According to r2SCAN+D3(BJ), a 2D sheet of palladium bismuth selenide Pd5BiSe2 (#139) (thickness of 2 layers) has a mean distance to the nearest neighbour of 2.570 Å, a height between the outermost atoms of 15.38 Å and a mean spacing of the layers of 8.692 Å. According to DFT (PBEsol), a (100) slab of Ru-Co-Ni-Al compound RuCoNiAl (#119) (film 5.4 angstroms in thickness) has a mean distance to the nearest neighbour of 2.488 Å, a distance between the film's outermost nuclei of 3.650 Å and a shortest distance between two atoms of 2.460 Å. According to r2SCAN meta-GGA, a (010) slab of Ba-Pt-Zn compound BaPtZn3 (#36) (film 6.0 angstroms in thickness) has a mean distance to the nearest neighbour of 2.679 Å, a distance between the film's outermost nuclei of 4.527 Å and a shortest distance between two atoms of 2.504 Å. According to r2SCAN+D3(BJ), a sheet of Sc3CF3 (R-3) (2 layers) has a mean distance to the nearest neighbour of 2.170 Å, a height between the outermost atoms of 11.53 Å and a mean spacing of the layers of 6.710 Å. According to r2SCAN meta-GGA, the (100) surface of Mg3Rh2Zn4 (C2/m) (4.2 Å film) has a mean distance to the nearest neighbour of 2.548 Å, a distance between the film's outermost nuclei of 3.218 Å and a shortest distance between two atoms of 2.471 Å. At the r2SCAN meta-GGA level, a (001) slab of Y-Ru-Ag compound Y6Ru5Ag (#71) (film 14.3 angstroms in thickness) shows a mean distance to the nearest neighbour of 2.887 Å, a distance between the film's outermost nuclei of 12.26 Å and a shortest distance between two atoms of 2.796 Å. At the r2SCAN meta-GGA level, a (100) slab of Hf-Ru-Ir compound Hf4Ru3Ir (#139) (film 6.8 angstroms in thickness) shows a mean distance to the nearest neighbour of 2.740 Å, a distance between the film's outermost nuclei of 4.613 Å and a shortest distance between two atoms of 2.674 Å. According to DFT (PBEsol), the (110) surface of DyAu2In (Fm-3m) (9.8 Å film) has a mean distance to the nearest neighbour of 2.941 Å, a distance between the film's outermost nuclei of 7.435 Å and a shortest distance between two atoms of 2.924 Å. At the DFT (PBEsol) level, a (100) slab of calcium manganese antimonide CaMnSb2 (#129) (film 8.6 angstroms in thickness) (remark: not the ground state) shows a mean distance to the nearest neighbour of 2.743 Å, a distance between the film's outermost nuclei of 6.590 Å and a shortest distance between two atoms of 2.484 Å. At the HSE06 hybrid DFT level, a (11-20) slab of strontium calcium copper arsenide SrCaCu2As2 (#164) (film 4.2 angstroms in thickness) shows a mean distance to the nearest neighbour of 2.536 Å, a distance between the film's outermost nuclei of 1.986 Å and a shortest distance between two atoms of 2.340 Å. According to HSE06 hybrid DFT, potassium dithiomolybdate(001) surface (#15) (film 4.1 angstroms in thickness) has a mean distance to the nearest neighbour of 2.155 Å, a distance between the film's outermost nuclei of 3.354 Å and a shortest distance between two atoms of 1.742 Å. According to r2SCAN meta-GGA, the (11-20) surface of PtAgCu2 (R-3m) (6.8 Å film) has a mean distance to the nearest neighbour of 2.570 Å, a distance between the film's outermost nuclei of 5.697 Å and a shortest distance between two atoms of 2.454 Å. At the DFT (PBEsol) level, a (111) slab of iron arsenide Fe3As (#221) (film 6.2 angstroms in thickness) shows a mean distance to the nearest neighbour of 2.504 Å, a distance between the film's outermost nuclei of 4.555 Å and a shortest distance between two atoms of 2.489 Å. According to r2SCAN meta-GGA, a (110) slab of V-Mo compound V4Mo5 (#139) (film 19.4 angstroms in thickness) has a mean distance to the nearest neighbour of 2.618 Å, a distance between the film's outermost nuclei of 17.25 Å and a shortest distance between two atoms of 2.547 Å. According to HSE06 hybrid DFT, monoclinic fergusonite lutetium niobate(110) surface (film 9.3 angstroms in thickness) has a mean distance to the nearest neighbour of 1.923 Å, a distance between the film's outermost nuclei of 8.529 Å and a shortest distance between two atoms of 1.819 Å. According to r2SCAN meta-GGA, IrAsTe(100) surface (#31) (film 17.7 angstroms in thickness) has a mean distance to the nearest neighbour of 2.492 Å, a distance between the film's outermost nuclei of 16.19 Å and a shortest distance between two atoms of 2.353 Å. At the r2SCAN meta-GGA level, a (110) slab of gallium aluminum nitride Ga2AlN3 (#20) (film 8.5 angstroms in thickness) shows a mean distance to the nearest neighbour of 1.865 Å, a distance between the film's outermost nuclei of 7.886 Å and a shortest distance between two atoms of 1.801 Å. At the r2SCAN meta-GGA level, dimolybdenum carbide(110) surface (#58) (film 10.4 angstroms in thickness) shows a mean distance to the nearest neighbour of 2.072 Å, a distance between the film's outermost nuclei of 9.479 Å and a shortest distance between two atoms of 1.982 Å. At the HSE06 hybrid DFT level, the (100) surface of ZnSe (Pmmn) (6.0 Å film) shows a mean distance to the nearest neighbour of 2.422 Å, a distance between the film's outermost nuclei of 4.321 Å and a shortest distance between two atoms of 2.395 Å. According to r2SCAN meta-GGA, a (100) slab of palladium gold telluride Pd8Au2Te (#12) (film 13.7 angstroms in thickness) has a mean distance to the nearest neighbour of 2.720 Å, a distance between the film's outermost nuclei of 12.89 Å and a shortest distance between two atoms of 2.631 Å. At the HSE06 hybrid DFT level, magnesium telluride(100) surface (#136) (film 11.6 angstroms in thickness) shows a mean distance to the nearest neighbour of 2.729 Å, a distance between the film's outermost nuclei of 8.033 Å and a shortest distance between two atoms of 2.683 Å. At the DFT (PBEsol) level, the (0001) surface of Ti3In2 (R-3m) (4.9 Å film) shows a mean distance to the nearest neighbour of 2.715 Å, a distance between the film's outermost nuclei of 3.743 Å and a shortest distance between two atoms of 2.692 Å. At the r2SCAN meta-GGA level, a (100) slab of Ti-Pd-Au compound TiPd2Au4 (#12) (film 13.5 angstroms in thickness) shows a mean distance to the nearest neighbour of 2.760 Å, a distance between the film's outermost nuclei of 12.72 Å and a shortest distance between two atoms of 2.700 Å. According to DFT (PBEsol), a (001) thin film of yttrium aluminum selenide Y3AlSe2 (roughly 13 angstroms thick, using the ordered phase's crystallographic axes, outermost yttrium atoms replaced by lutetium) has a mean distance to the nearest neighbour of 2.825 Å, a height between the outermost atoms of 10.66 Å and a distance from a replaced site to the nearest atom of the rest of the film of 2.787 Å.